Calculated properties

| Compound | Symmetry | Functional | Result |
|---|---|---|---|
| GaPbO2 | R-3m, #166 | r2SCAN | shear modulus 44 GPa; Young's modulus 120 GPa |
| CdIO3F | P2_12_12_1, #19 | HSE06, of the electrons alone, at long wavelengths | birefringence 0.057; refractive index 1.827 |